Calculated properties

Task: estimate the HSE06 on r2SCAN geometries result for an O atom (of a hydroxyl; neighbours Ga at 1.83 Å (which has 4 O); H at 0.969 Å; 0.97 Å from the defect) at interstitial H (charge -1; as a hydroxyl; nearest metals Ga at 2.3 Å, Ga at 2.8 Å, In at 3.3 Å, In at 3.3 Å and In at 3.6 Å) in InGaZnO4 (amorphous, quench rate = 270 K/ps) (remark: such values missed their lab check; a learned potential made the glass; metals trap two of the electrons, and in HSE06 such forms are almost never as stable as charge +1).
Answer: C_Q(¹⁷O) -7.19 MHz and electric-field-gradient (EFG) asymmetry η 0.88

Task: estimate the HSE06 on r2SCAN geometries result for an O atom (bonded to 2 In and 2 Zn; 2.90 Å from the defect) at an O vacancy holding one H (charge +1; as H on metal; the missing O was bonded to 3 In; nearest metals In at 2.1 Å, In at 2.1 Å, In at 2.6 Å, In at 3.3 Å and Zn at 3.5 Å) in amorphous oxide with a metal composition of In:Ga:Zn = 2:1:2 (remark: such values missed their lab check; a learned potential made the glass).
Answer: C_Q(¹⁷O) -2.20 MHz

Q: What does r²SCAN give for an O atom (bonded to 3 In and 1 Ga at 2.04 to 2.24 Å) in amorphous In-Ga mixed oxide with a molar In-to-Ga ratio of 2:1 (undefected host, quenched structure no. 2) (remark: such values missed their lab check; a learned potential made the glass; the sign means little, as η is near 1)?
A: The C_Q(¹⁷O) is 2.29 MHz and the electric-field-gradient (EFG) asymmetry η is 0.94.

Task: estimate the r²SCAN result for an O atom (bonded to 1 In, 1 Ga and 1 Zn at 1.82 to 2.16 Å) in amorphous In-Ga-Zn oxide (In:Ga:Zn = 1:3:6) (defect-free, quenched sample 1) (remark: such values missed their lab check; a learned potential made the glass).
Answer: C_Q(¹⁷O) 4.23 MHz and electric-field-gradient (EFG) asymmetry η 0.82

Q: What does LAK on r2SCAN geometries give for an O atom (neighbours Ga at 1.94 Å (which has 5 O), Zn at 2.04 Å (4 O), Zn at 2.13 Å (4 O), In at 2.16 Å (4 O); 2.65 Å from the defect) at an O vacancy (charge 0; the missing O was bonded to 3 In and 1 Zn; nearest metals In at 1.8 Å, In at 2.0 Å, Zn at 2.1 Å, In at 2.6 Å and Ga at 3.3 Å) in amorphous oxide with a metal composition of In:Ga:Zn = 2:1:1 (remark: such values missed their lab check; a learned potential made the glass)?
A: The C_Q(¹⁷O) is 2.24 MHz and the electric-field-gradient (EFG) asymmetry η is 0.48.

Task: estimate the LAK on r2SCAN geometries result for an O atom (bonded to 2 In and 2 Zn; 3.52 Å from the defect) at interstitial H (charge -1; as H on metal; nearest metals Zn at 1.7 Å, Zn at 1.8 Å, In at 2.1 Å, Zn at 3.1 Å and Zn at 3.7 Å) in amorphous In-Zn mixed oxide with a molar In-to-Zn ratio of 1:2 (remark: such values missed their lab check; a learned potential made the glass; usually not the lowest form at this charge).
Answer: C_Q(¹⁷O) -2.68 MHz

Task: estimate the HSE06 on r2SCAN geometries result for an O atom (bonded to 1 In and 3 Zn; to 1 In and 2 Zn without the defect; 2.60 Å from the defect) at interstitial H (charge -1; as H on metal; nearest metals Zn at 1.7 Å, In at 1.9 Å, Zn at 2.3 Å, Zn at 2.9 Å and Ga at 3.1 Å) in amorphous oxide with a metal composition of In:Ga:Zn = 1:1:2 (remark: such values missed their lab check; a learned potential made the glass; usually not the lowest form at this charge; includes a lasting rearrangement of the glass).
Answer: C_Q(¹⁷O) 1.62 MHz

Task: estimate the r²SCAN result for an O atom (bonded to 1 In, 2 Ga and 1 Zn; to 1 In, 1 Ga and 1 Zn without the defect; 3.86 Å from the defect) at an O vacancy (charge 0; the missing O was bonded to 2 In and 1 Ga; nearest metals Ga at 1.6 Å, In at 1.7 Å, In at 2.2 Å, Zn at 2.7 Å and Ga at 2.7 Å) in amorphous In-Ga-Zn oxide (In:Ga:Zn = 1:3:2) (remark: such values missed their lab check; a learned potential made the glass; the sign means little, as η is near 1).
Answer: C_Q(¹⁷O) 3.36 MHz and electric-field-gradient (EFG) asymmetry η 0.95